Computed values

monoclinic SbTeI (antimony telluroiodide) [C2/m, #12], 300 K by r²SCAN+rVV10 → median phonon mean free path for heat conduction 11 nm, median phonon group velocity (heat-carrying modes) 1.3 km s⁻¹, median τ of heat-carrying phonons 8.9 ps
monoclinic Sr2GaGeN [P2_1/m, #11], 600 K by DFT-r2SCAN → median phonon mean free path for heat conduction 15 nm, median phonon group velocity (heat-carrying modes) 2.4 km s⁻¹, median τ of heat-carrying phonons 5.7 ps
pilsenite (Bi4Te3) [R-3m, #166], 300 K by r²SCAN+rVV10 (remark: Its ground state's k-mesh showed a gap that its calculated bands lack, so these runs had an insulator's smearing and k-points, and their numbers may be far off) → median phonon mean free path for heat conduction 19 nm, median phonon group velocity (heat-carrying modes) 1.1 km s⁻¹, median τ of heat-carrying phonons 16 ps
monoclinic MgTi2O2(PO4)2 [P2_1/c, #14], 300 K by DFT-r2SCAN → median phonon mean free path for heat conduction 28 nm, median phonon group velocity (heat-carrying modes) 3.7 km s⁻¹, median τ of heat-carrying phonons 6.7 ps
tetragonal Li2BaSiS4 [I-42m, #121], 600 K by DFT-r2SCAN → median phonon mean free path for heat conduction 15 nm, median phonon group velocity (heat-carrying modes) 2.6 km s⁻¹, median τ of heat-carrying phonons 4.6 ps
orthorhombic ordered Hg0.25Cd0.75O [Pmn2_1, #31], 300 K by DFT-r2SCAN → median phonon mean free path for heat conduction 4.4 nm, median phonon group velocity (heat-carrying modes) 1.3 km s⁻¹, median τ of heat-carrying phonons 3.4 ps
corundum-type indium sulfide, 300 K by DFT-r2SCAN → median phonon mean free path for heat conduction 61 nm, median phonon group velocity (heat-carrying modes) 2.4 km s⁻¹, median τ of heat-carrying phonons 19 ps
trigonal BiZrTaO6 [P-31c, #163], 300 K by DFT-r2SCAN → median phonon mean free path for heat conduction 1.2 nm, median phonon group velocity (heat-carrying modes) 2.0 km s⁻¹, median τ of heat-carrying phonons 0.68 ps